## In₃SeF₇ (#156)
r2SCAN+rVV10 results
mean onsite force constant of the indium atoms: 272 N/m
mean onsite force constant of the selenium atoms: 146 N/m
mean onsite force constant of the fluorine atoms: 109 N/m